Simulation summary

Task: estimate the r²SCAN result for BaYTl2 intermetallic [Fm-3m, #225] (no spin).
Answer: density 8.04 g/cm³ and total DOS at the Fermi energy 0.763 per eV per atom

Task: estimate the r²SCAN result for La2CoSi (lanthanum cobalt silicide) [P21/m, #11].
Answer: density 5.99 g/cm³, decomposition energy ΔE_d (compound minus competing phases) 89 meV per atom, cohesive energy (E_coh) 4.71 eV/atom and total DOS at the Fermi energy 0.81 per eV per atom

Task: estimate the r²SCAN result for LaAg3Ni4O12 [Im-3].
Answer: density 7.27 g/cm³, decomposition energy ΔE_d (compound minus competing phases) 9 meV per atom, cohesive energy (E_coh) 4.36 eV/atom and total DOS at the Fermi energy 0.15 per eV per atom

Task: estimate the r²SCAN result for KCaBO3 [C2/c, #15].
Answer: density 2.85 g/cm³, decomposition energy ΔE_d (compound minus competing phases) -12 meV per atom and cohesive energy (E_coh) 5.71 eV/atom

Q: What does r2SCAN+rVV10 give for Cr3S4-type Co3Se4?
A: The density is 7.05 g/cm³, the decomposition energy ΔE_d (compound minus competing phases) is 25 meV per atom, the cohesive energy (E_coh) is 4.00 eV/atom and the total DOS at the Fermi energy is 0.13 per eV per atom.
In experiments on Co3Se4 (bornhardtite, Fd-3m), the density is 6.17 g/cm³.

Task: estimate the r2SCAN+rVV10 result for Ga2SiSe [I-42d, #122].
Answer: density 4.47 g/cm³, decomposition energy ΔE_d (compound minus competing phases) 42 meV per atom and cohesive energy (E_coh) 3.69 eV/atom

Q: What does r²SCAN give for SrNiH6 (strontium nickel hydride) [R-3m, #166]?
A: The density is 3.37 g/cm³, the decomposition energy ΔE_d (compound minus competing phases) is 3 meV per atom and the cohesive energy (E_coh) is 2.88 eV/atom.

Task: estimate the r²SCAN result for Ca2ZrO4 (calcium zirconium oxide) [Pbam, #55].
Answer: density 4.22 g/cm³, decomposition energy ΔE_d (compound minus competing phases) -7 meV per atom and cohesive energy (E_coh) 6.53 eV/atom

Q: What does r²SCAN give for NaScSnO4 (sodium scandium tin oxide) [Pmc21, #26]?
A: The density is 4.99 g/cm³, the decomposition energy ΔE_d (compound minus competing phases) is 6 meV per atom and the cohesive energy (E_coh) is 5.41 eV/atom.

Q: What does r²SCAN give for ordered ScTe0.5Se0.5 [R3m, #160]?
A: The density is 5.42 g/cm³, the decomposition energy ΔE_d (compound minus competing phases) is 44 meV per atom and the total DOS at the Fermi energy is 0.12 per eV per atom.

Q: What does r²SCAN give for Pd2P2O7 [C2/c, #15]?
A: The density is 4.61 g/cm³, the decomposition energy ΔE_d (compound minus competing phases) is -2 meV per atom and the cohesive energy (E_coh) is 4.81 eV/atom.

Task: estimate the r²SCAN result for Li3Cu13 intermetallic [Amm2, #38].
Answer: density 7.60 g/cm³, decomposition energy ΔE_d (compound minus competing phases) 17 meV per atom, cohesive energy (E_coh) 3.46 eV/atom and total DOS at the Fermi energy 0.30 per eV per atom

Task: estimate the PBE0 result for Fe4O5 [Cmcm].
Answer: density 5.67 g/cm³ and decomposition energy ΔE_d (compound minus competing phases) 88 meV per atom

Q: What does r2SCAN+rVV10 give for KInSe2 (potassium indium selenide) [I-42d, #122]?
A: The density is 4.11 g/cm³, the decomposition energy ΔE_d (compound minus competing phases) is 52 meV per atom and the cohesive energy (E_coh) is 3.30 eV/atom.

Q: What does r2SCAN+rVV10 give for NaRhO2 (sodium rhodium oxide) [P63/mmc, #194]?
A: The density is 6.10 g/cm³, the decomposition energy ΔE_d (compound minus competing phases) is 23 meV per atom and the cohesive energy (E_coh) is 4.53 eV/atom.

Task: estimate the r²SCAN result for ZnTeO4 [F-43m, #216].
Answer: density 2.73 g/cm³, decomposition energy ΔE_d (compound minus competing phases) 293 meV per atom and cohesive energy (E_coh) 3.48 eV/atom